Calculated properties

1. NbWIrO9 [P3m1]: PET-OMat-S (machine-learned potential) Hill-averaged shear modulus GH 99.55 GPa, Hill-averaged Young's modulus 255.6 GPa, elastic modulus C11 324.3 GPa, elastic modulus C12 104.2 GPa, elastic modulus C13 159.9 GPa, elastic modulus C33 274.3 GPa
2. MgCdSe2 [I-42d, #122]: r2SCAN Hill-averaged shear modulus GH 16.53 GPa, Hill-averaged Young's modulus 44.73 GPa, elastic modulus C11 62.94 GPa, elastic modulus C12 44.50 GPa, elastic modulus C13 44.52 GPa
3. Ga4Al2Sb3P3 [P3m1, #156]: PBEsol Hill-averaged shear modulus GH 35.80 GPa, Hill-averaged Young's modulus 90.26 GPa, elastic modulus C11 112.8 GPa, elastic modulus C12 38.80 GPa, elastic modulus C13 29.90 GPa, elastic modulus C33 144.2 GPa
4. Rb2SrMgBi2 [P-4m2, #115]: MACE-MPA-0 (machine-learned potential) Hill-averaged shear modulus GH 8.88 GPa, Hill-averaged Young's modulus 22.58 GPa, elastic modulus C11 30.30 GPa, elastic modulus C12 8.74 GPa, elastic modulus C13 10.86 GPa, elastic modulus C33 26.51 GPa
5. LaSH [P63/mmc]: PET-OMat-S (machine-learned potential) Hill-averaged shear modulus GH 50.50 GPa, Hill-averaged Young's modulus 124.7 GPa, elastic modulus C11 158.7 GPa, elastic modulus C12 50.19 GPa, elastic modulus C13 45.44 GPa, elastic modulus C33 115.2 GPa
6. In3Al3PSb5 [P3m1, #156]: MACE-MPA-0 (machine-learned potential) Hill-averaged shear modulus GH 21.21 GPa, Hill-averaged Young's modulus 55.45 GPa, elastic modulus C11 75.24 GPa, elastic modulus C12 36.64 GPa, elastic modulus C13 27.91 GPa, elastic modulus C33 95.98 GPa
7. Cs2Li4Br5Cl [I-42m, #121]: PET-OMAD-S (machine-learned potential) Hill-averaged shear modulus GH 8.38 GPa, Hill-averaged Young's modulus 21.94 GPa, highest Γ-point phonon frequency of the simulation cell 372.4 cm^-1, mixing energy relative to CsLi2Br3 and CsLi2Cl3 in the P-4m2 structure -4.263 meV per atom, Poisson's ratio (Voigt–Reuss–Hill average) 0.310, polycrystalline longitudinal sound velocity 2.911 km s⁻¹
8. SrOsIrSe6 [P312, #149]: PET-OMat-S (machine-learned potential) (remark: doubtful: it relaxed to a cell whose proportions differ from the given one's by over 8%) Hill-averaged shear modulus GH 8.55 GPa, Hill-averaged Young's modulus 23.43 GPa, elastic modulus C11 104.5 GPa, elastic modulus C12 70.96 GPa, elastic modulus C13 38.40 GPa, elastic modulus C33 17.56 GPa